Q: What does HISS give for the (V_O + F) complex near the interface of a HfO2/SiO2 stack on a Si(001) substrate (0.1 Å into amorphous SiO2 from interface 1, the upper Si(001) face against SiO2) (remark: one site in one model; not checked against measurements)?
A: The binding energy (positive if bound) relative to a free F atom (charge 0 before and after) is 3.82 eV, the binding energy (positive if bound) relative to a free F atom (charge -1 before and after) is 6.11 eV, the binding energy (positive if bound) relative to a free F atom (Fermi level at the VBM of Si) is 4.99 eV, the binding energy (positive if bound) relative to a free F atom (Fermi level at mid-gap of Si) is 4.28 eV and the binding energy (positive if bound) relative to a free F atom (Fermi level at the CBM of Si) is 4.03 eV.

Q: What does DFT-r2SCAN give for an O vacancy with added F near the interface of amorphous HfO2 on amorphous Al2O3 (5.5 Å into the amorphous HfO2 from interface 1) (remark: one site in one model; a lower structure may be missing; includes a wider rearrangement of the stack; not checked against measurements)?
A: The binding energy (positive if bound) relative to a free F atom (Fermi level at the VBM of amorphous HfO2) is 3.51 eV and the binding energy (positive if bound) relative to a free F atom (Fermi level at mid-gap of amorphous HfO2) is 5.73 eV.

Q: What does DFT-r2SCAN give for C on O's site with added F near the interface of amorphous Al2O3 on amorphous InGaZnO4 (6.3 Å into the amorphous InGaZnO4 from interface 2) (remark: one site in one model; includes a wider rearrangement of the stack; a lower state of another sort isn't counted; an unsure charge correction; its depth differs with its charge; not checked against measurements)?
A: The binding energy (positive if bound) relative to a free F atom (Fermi level at the VBM of amorphous InGaZnO4) is 2.54 eV, the binding energy (positive if bound) relative to a free F atom (Fermi level at mid-gap of amorphous InGaZnO4) is 3.29 eV and the binding energy (positive if bound) relative to a free F atom (Fermi level at the CBM of amorphous InGaZnO4) is 4.63 eV.

Task: estimate the HISS result for the (V_O + F) complex near the interface of an amorphous Al2O3 layer on SnO(001) (in the SnO, 2.7 Å away from interface 1) (remark: one site in one model; includes a wider rearrangement of the stack; not checked against measurements).
Answer: binding energy (positive if bound) relative to a free F atom (charge +1 before and after) 4.22 eV

Task: estimate the HISS result for the (V_O + F) complex near the interface of a Hf0.5Zr0.5O2/SiO2 stack on a Si(001) substrate (0.1 Å into the amorphous SiO2 from interface 2, the first interface of SiO2 with Hf0.5Zr0.5O2) (remark: one site in one model; not checked against measurements).
Answer: binding energy (positive if bound) relative to a free F atom (charge +1 before and after) 7.11 eV, binding energy (positive if bound) relative to a free F atom (Fermi level at the VBM of Si) 6.05 eV, binding energy (positive if bound) relative to a free F atom (Fermi level at mid-gap of Si) 6.75 eV and binding energy (positive if bound) relative to a free F atom (Fermi level at the CBM of Si) 7.02 eV